First-principles data

Crystal & Case & Method & Remark & Result \\
\hline
TiN(001)/a-HfO2/TiN(001) MIM structure with 5.2 added oxygen atoms per nm² & Ti atom (bonded to 5 N at 2.05 to 2.16 Å and 1 Cl at 2.43 Å; bonded to the added Cl; in the electrode's outer plane) at interstitial Cl (2.3 Å into the amorphous HfO2 from the electrode's outer plane) in a stack & LAK ΔSCF on r2SCAN geometries & atoms' shifts narrowly missed their lab check; one small model of the interface; the stack has a lower, rebuilt form; includes a wider rearrangement of the stack & core-level Ti 2p3/2 binding energy (from the Fermi level, calibrated to one measured line) 455.66 eV; core-level Ti 2p binding-energy shift (relative to the mean line inside the electrode without the defect) 0.73 eV \\
bare C54-TiSi2(001) & surface Ti atom (bonded to 7 Si, and to O of the adsorbate; level with the adsorbate-free surface's top heavy atom) beside intact adsorbed acetone, coverage 0.64 per nm² & RPBE ΔSCF on r2SCAN+rVV10 geometries & its lab check passed, but had no case like this; the thin slab distorts; the surface is metastable, as it has a lower form; its calibration, in a metal, may not carry over & core-level Ti 2p3/2 binding energy (from the Fermi level, calibrated to one measured line) 453.93 eV \\